Calculated properties

At the PET-MAD-S 1.6 (machine-learned potential) level, trigonal InGa2Sb3 (P3m1) shows a bulk modulus of 45 GPa.